DFT results

## 2H-MoSe2 [P63/mmc], Y on Mo's site
DD-RSH-CAM results
shortest Y–Se separation, defect charge -3: 2.69 angstrom
displacement of Y from the lattice site in charge state -3: 0.01 angstrom

## gas-phase addition MoO2(acac)2 + NH3 → MoO(acac)2(NH2)(OH), acac: acetylacetonate
ωB97X-D3(BJ) results
Hirshfeld charge at the Mo center of the product: 0.96 e

## gas-phase dissociative ionization e⁻ + GeH3(OtBu) → GeH2(OtBu)⁺ + H + 2 e⁻
r2SCAN-D4//ωB97X-D3(BJ) results
remark: not checked against measurements
0 K thermochemical limit for the reaction: 10.40 eV

## adsorbate-free Si(001)-(2×1) strained biaxially by +1.5% in the surface plane, reaction SiH2Cl2(g) → SiH2Cl* + Cl* (dissociative adsorption; the two halves go to the two atoms of one dimer) at whichever two nearby dimer atoms give the lowest path (bare Si and bare Si), 2.44 nm² cell
transition-state theory on HSE06-D3(BJ)//r2SCAN+rVV10 results
remark: r2SCAN+rVV10 missed its lab check on barriers; a barrierless path may exist
log10 r (r in s⁻¹ per free site), from the gas phase at 1 Torr and 400 °C: 3.9
log10 r (r in s⁻¹ per free site), from the gas phase at 1 Torr and 600 °C: 3.4
log10 r (r in s⁻¹ per free site), from the gas phase at 1 Torr and 800 °C: 3.1
log10 r (r in s⁻¹ per free site), from the gas phase at 1 Torr and 1000 °C: 2.9
base-10 logarithm of the rate constant (s⁻¹) at 400 °C, with the adsorbed state as the initial state: 11.2
base-10 logarithm of the rate constant (s⁻¹) at 600 °C, with the adsorbed state as the initial state: 11.4

## gaseous [CuBr]2, name: copper monobromide dimer
r2SCAN-D4//ωB97X-D3(BJ) results
IP_vert: 8.53 eV

## wurtzite AlN [P63mc], interstitial O, neutral
r²SCAN results
O–N distance to the 2nd nearest N atom: 2.36 angstrom
O–N stretching force constant for the 2nd nearest N atom: 4.7 eV/Å²

## MnP-type NiSi [Pnma, orthorhombic], diffusion of the Nb$_{\mathrm{Ni}}$-Va$_{\mathrm{Ni}}$ complex, path: the lowest for long-range travel along one line
r²SCAN results
remark: a rival form or path lies close; not checked against measurements
lowest principal component of the activation elastic dipole tensor, transition state minus the orientation average of the ground state (positive if the crystal expands): -4.1 eV
second-largest eigenvalue of the migration dipole tensor P$_{sad}$ − ⟨P$_{gs}$⟩, ground state averaged over its orientations, positive sign for dilation: -1.2 eV
largest principal value of the saddle-point elastic dipole tensor relative to the orientationally averaged ground-state dipole tensor (positive for lattice expansion): 17.2 eV

## alpha-Al$_2$O$_3$ [R$\bar{3}$c, rhombohedral], interstitial Ta (Ta$_{\mathrm{i}}$)
DD-RSH-CAM results
remark: a lower state may be missing; a further charge may be stable; this method missed its lab check
lowest stable charge state q: -3 e

## the gas-phase dissociative ionization e⁻ + SnH3I → SnH2I⁺ + H + 2 e⁻
r2SCAN-D4//ωB97X-D3(BJ) results
remark: not checked against measurements
0 K thermochemical limit for the reaction: 10.60 eV

## gaseous WCl2, name: tungsten dichloride
PBE0-D3(BJ)//ωB97X-D3(BJ) results
remark: the singlet is spin-contaminated, so the true gap may differ much; a ground state's spin is unsure
electronic energy of the singlet state with respect to the quintet state: 0.71 eV

## wurtzite-type AlN with chromium substituted on 4.17% of the cation sites, stress-free, one quasi-random Al46Cr2N48 cell, lowest unconstrained path found for polarization reversal in 48 formula units
DFT-LDA results
remark: not checked against measurements
ferroelectric switching barrier: 96.8 meV per formula unit

## LaScO$_3$ perovskite, (110) film at -2% biaxial strain, space group Pnma
DD-PBE0 on r2SCAN+rVV10 geometries results
remark: not checked against measurements
theoretical band-gap energy: 6.05 eV

## a-InGaZnO$_4$, In atom (with a share of the trapped electrons; neighbours O at 2.15, 2.29, 2.32 and 2.40 Å; nearest metal Zn at 2.73 Å; 2.06 Å from the defect) at an O vacancy (charge 0; the missing O was bonded to 2 In, 1 Ga and 1 Zn; nearest metals In at 2.1 Å, Zn at 2.2 Å, In at 2.3 Å, Ga at 2.4 Å and Zn at 3.3 Å)
r²SCAN results
remark: such values missed their lab check, which had only other elements; a learned potential made the glass
QCC C_Q for In-115: -277 MHz
asymmetry η$_Q$ of the quadrupole coupling tensor: 0.29

## an extra Sb atom in hydrogenated amorphous silicon carbonitride (SiCN:H) with 39% H, charge +3, mean over cells' lowest sites
r²SCAN results
remark: this method missed its lab check; the glass is a bond-switching model
d$_{NN}$ of Sb: 2.15 angstrom

## GaAs(001)-β2(2×4), clean, reaction GaCl3(g) → GaCl2* + Cl* (dissociative adsorption; GaCl2 goes to the Ga atom and Cl to the As atom) at a threefold atom at the trench's edge and the dimer atom that it bears (bare Ga and bare As), 2.55 nm² cell
r2SCAN+rVV10 results
remark: this method missed its lab check on barriers; one fragment hasn't reached its own site; other bonds change too
reverse barrier: 0.07 eV

## a shorted capacitor of wurtzite Al0.67Sc0.33N (0001) between RuO2-ended SrRuO3(001) electrodes, 8 cation planes thick, ordered alloy with zigzag chains of the rarer cation, cubic perovskite SrRuO3 strained to fit the film, single domain
PBEsol on r2SCAN+rVV10 geometries results
remark: the same calculation in HSE06 missed its lab check; the electrode is strained by up to 6.2%; an electrode reconstructed; an interface reacted; a band edge is near the Fermi level in r2SCAN+rVV10, so carriers may spill into the film
electron injection barrier at the electrode from which the polarization points away: 2.29 eV
electron Schottky barrier height with polarization pointing toward the interface: 1.06 eV
hole barrier height for polarization directed away from the interface: 0.06 eV
depth of the valence-band maximum below the electrode Fermi level (P toward the interface): 1.29 eV

## gas-phase reaction Si(CH3)2(N(CH3)2)2 + Si(O)(OSiH3)2 → Si(CH3)2(N(CH3)2)(OSi(OSiH3)2(N(CH3)2)), second reactant: a molecular model of a silanone, which is an Si=O; surface modeled: silica
PBE0-D3(BJ)//ωB97X-D3(BJ) results
remark: not checked against measurements
ΔH of reaction at 298 K: -339.4 kJ mol⁻¹

## gas-phase reaction SiH3(NMe2) → SiH2 + HNMe2
ωB97M(2)//PBE0-D3(BJ) results
remark: not checked against measurements
enthalpy change of the reaction at 298 K: 274.4 kJ mol⁻¹

## one Cu interstitial in organosilicate glass (SiCOH) with one CH3 per Si, charge -1, Fermi level at mid-gap, mean over cells' lowest sites
PBEsol on r2SCAN geometries results
remark: not checked against measurements; the glass is a bond-switching model
solution energy with bulk copper as the reference state: 3.82 eV
dissolution energy with respect to a free Cu atom: -0.26 eV

## Ni$_3$Sn$_4$ [C2/m, monoclinic], r2SCAN structure, axes b < c < a
r2SCAN + Boltzmann transport with a constant relaxation time results
remark: this method missed its lab check on Hall coefficients for a constant mean free path; so anisotropic that a polycrystal's value can lie far from the mean
ordinary Hall coefficient R$_0$ in the weak-field limit at 295 K, averaged over directions (negative for electron-like carriers): 3.04 ×10⁻¹⁰ m³/C

## non-crystalline In-Zn oxide of metal composition In:Zn = 1:2, In atom (neighbours O at 2.08, 2.08, 2.15, 2.18 and 2.23 Å; nearest metal Zn at 3.10 Å; 4.15 Å from the defect) at an O vacancy (charge +1; the missing O was bonded to 2 In and 2 Zn; nearest metals In at 1.7 Å, Zn at 2.2 Å, Zn at 2.5 Å, In at 2.6 Å and Zn at 2.9 Å)
HSE06 on r2SCAN geometries results
remark: not checked against measurements; a learned potential made the glass; it may ionize in a larger cell; this method's Ga and In couplings were 30 to 70% too small in two measured radicals; the isotropic part lacks core polarization; this form is never the stable one in HSE06
isotropic hyperfine constant A$_{iso}$ of ¹¹⁵In: 54.9 MHz
principal value of A(¹¹⁵In) with the smallest magnitude: 52.3 MHz
A$_{mid}$(¹¹⁵In) (hyperfine principal value of intermediate magnitude): 52.9 MHz
largest-magnitude eigenvalue of the In-115 hyperfine matrix: 59.3 MHz

## isolated system of one neutral chromium atom and one neutral platinum atom, lowest electronic state found, relative to the separate atoms
scalar-relativistic MP2 results
remark: not checked against measurements; lacks spin-orbit coupling, which matters here
pair potential V(r) at r = 1 Å: 141.7 eV
pair potential V(r) at r = 1.1 Å: 84.87 eV
pair potential V(r) at r = 1.2 Å: 50.27 eV
pair potential V(r) at r = 1.3 Å: 29.04 eV
pair potential V(r) at r = 1.6 Å: 4.240 eV

## P-doped amorphous SiO2 (PSG) with eight Si atoms for every P atom (simulation cell Si$_{32}$P$_4$O$_{74}$), one CH4 molecule, at one cell's lowest site, centred 2.99 Å from the nearest atom of the undisturbed glass, closest contact H to O 2.53 Å, at rest
r2SCAN+rVV10 results
remark: the glass is a bond-switching model
13th highest harmonic normal-mode frequency of the gas species with the glass network fixed: 160 cm-1
14th highest harmonic normal-mode frequency of the gas species with the glass network fixed: 130 cm-1
15th highest harmonic normal-mode frequency of the gas species with the glass network fixed: 110 cm-1

## Ta$_2$N [P$\bar{3}$m1, trigonal], r2SCAN structure
PBEsol + Boltzmann transport with a constant relaxation time results
remark: the same calculation in r2SCAN missed its lab check on Hall coefficients for a constant mean free path
ordinary Hall coefficient for B ∥ a and ω$_{cτ}$ ≪ 1 at 295 K (R$_H$ < 0 for electrons): -1.27 ×10⁻¹⁰ m³/C
normal Hall coefficient at 295 K in a weak magnetic field parallel to c (negative for n-type conduction): -1.12 ×10⁻¹⁰ m³/C
ordinary Hall coefficient R$_0$ in the weak-field limit at 295 K, averaged over directions (negative for electron-like carriers): -1.22 ×10⁻¹⁰ m³/C

## Ge(100)-(2×1):H with one H per dimer atom, reaction Ge-H* + SiMe3(NMe2) → Ge-NMe2* + SiHMe3 (SiMe3(NMe2) = (dimethylamino)trimethylsilane), 1.28 nm² cell
rev-vdW-DF2//r2SCAN+rVV10 results
remark: not checked against measurements
reaction energy with the products still adsorbed, referenced to the separated reactants: 0.11 eV
reaction energy to the fully separated products, referenced to the separated reactants: 0.31 eV
desorption energy of the gaseous by-product: 0.20 eV

## amorphous In-Ga-Zn oxide (In:Ga:Zn = 2:1:2), O atom (bonded to 1 Ga and 2 Zn; to 1 In and 2 Zn without the defect; 2.68 Å from the defect) at interstitial H (charge -1; as a hydroxyl; nearest metals Ga at 2.5 Å, Ga at 2.6 Å, Zn at 2.7 Å, Zn at 2.7 Å and Zn at 3.0 Å)
r²SCAN results
remark: not checked against measurements; a learned potential made the glass; it may ionize in a larger cell; metals trap two of the electrons, and in HSE06 such forms are almost never as stable as charge +1; includes a lasting rearrangement of the glass; without the cell's charged background, about 0.2 eV higher per unit of positive charge; with the core hole its sign may differ
ΔE$_B$(O 1s, initial state) with respect to the pristine-film O average: -0.52 eV
change in the atom's initial-state O 1s binding energy on introducing the defect: -0.41 eV

## anatase TiO2 with 1 Be for Ti and 1 O vacancy in 8 formula units, lowest arrangement found, stress-free
GGA-PBEsol results
remark: the same calculation in r2SCAN+rVV10 missed its lab check; these methods wrongly put other TiO2 phases below rutile
relative phase energy E − E(rutile): -33.4 meV per formula unit

## model W native-oxide surface (amorphous WO$_3$, 4.1 OH sites/nm²) with respect to amorphous SiO$_2$ (4.1 OH sites/nm²), initial uptake of (1,3-cyclohexadiene)(p-cymene)ruthenium with no inhibitor, precursor at 10 Pa
transition-state theory on r2SCAN+rVV10 (no better than guessing on published processes) results
remark: this method missed its lab check on sticking probabilities; first steps on ideal surfaces, not a film's selectivity; one patch of a glass that a learned potential made; the limits are for a further step that takes 1 s or no time; the slab has a lower form; this approach missed its lab check on selectivity; uptake on SiO2 may be too low; uptake on oxidised W may be too low
lower limit of log10 of the uptake rate on oxidised W over that on SiO$_2$ at 150 °C: -12.5
lower limit of log10 of the uptake rate on oxidised W over that on SiO$_2$ at 250 °C: -9.7
lower limit of log10 of the uptake rate on oxidised W over that on SiO$_2$ at 350 °C: -8.0
upper end of the estimated range of log10 of the oxidized W to SiO$_2$ uptake rate ratio at 150 °C: -1.6
upper end of the estimated range of log10 of the oxidized W to SiO$_2$ uptake rate ratio at 250 °C: 1.6
upper end of the estimated range of log10 of the oxidized W to SiO$_2$ uptake rate ratio at 350 °C: 3.7

## amorphous phase of In-Ga-Zn-O with 1:1:2 cation stoichiometry, O atom (neighbours Zn at 1.94 Å (which has 3 O), Zn at 1.96 Å (4 O), Zn at 2.11 Å (4 O), Zn at 2.26 Å (4 O); 2.72 Å from the defect) at an O vacancy (charge 0; the missing O was bonded to 1 In, 1 Ga and 2 Zn; nearest metals Ga at 1.7 Å, Zn at 1.7 Å, In at 1.8 Å, Zn at 2.3 Å and In at 3.4 Å)
r²SCAN results
remark: not checked against measurements; a learned potential made the glass; with the core hole its sign may differ
ΔE$_B$(O 1s, initial state) with respect to the pristine-film O average: 0.22 eV
change in the atom's initial-state O 1s binding energy on introducing the defect: 0.25 eV

## Ta substituting for Sc at the Σ5 (210)[001] symmetric tilt grain boundary in L12 Al3Sc, 2.68 solute atoms per nm²
r2SCAN + Landauer transport results
remark: this method missed its lab check on pure metals' clean boundaries; may not be converged
excess specific resistance relative to the clean boundary: 0.45 fΩ m²
resistance–area product (RA): 1.99 fΩ m²
mean electron reflectance: 53.4 %
specific Landauer conductance (per unit area): 0.2683 ×10¹⁵ S/m²

## clean ruthenium (0001) surface, reaction AlMe2(OiPr) → AlMe(OiPr)* + Me* (AlMe2(OiPr) = isopropoxodimethylaluminium) at a full inhibitor layer of acetylacetone (enol) (bound by Hacac → C5H7O2* + ½ H2; 2.5 per nm²), 1.57 nm² cell
optB88-vdW//r2SCAN+rVV10 results
remark: not checked against measurements; the inhibitors move aside, over an unknown barrier
E$_{TS}$ relative to the separated reactants: -0.47 eV
transition-state energy relative to the adsorbed state: 0.98 eV
reaction energy with the products still adsorbed, referenced to the separated reactants: -0.99 eV

## BuOH adsorbed on α-cristobalite SiO2(101) with 4.9 single silanols per nm², coverage 0.61 per nm², intact
r2SCAN+rVV10 results
minimum H-bond length, surface O-H···O (H···acceptor distance): 1.73 angstrom
largest change in O–H bond distance upon adsorption: 0.017 angstrom
largest change in C–O bond distance upon adsorption: 0.015 angstrom